DFT results

Calculations on tetragonal Ga2Te5 (space group I4/m, #87) (+1.5% uniaxial strain parallel to [100]) with DFT-r2SCAN yield a cell volume per atom of 33 Å³/atom.